Calculated properties

(O2)_i in low-density a-InGaZnO4 (ρ = 4.75 g cm⁻³), at a site beside a void where it rests at charge 0 as a triplet O2 molecule, with O bonded to no metal, and O bonded to no metal by HSE06 (remark: a learned potential made the glass; not checked against measurements, and a related check on crystals missed; one site in one model; includes a lasting rearrangement of the glass) -> trap depth Ec − Et (2−/0) 0.20 eV, trap depth Ec − Et (2−/−) 0.03 eV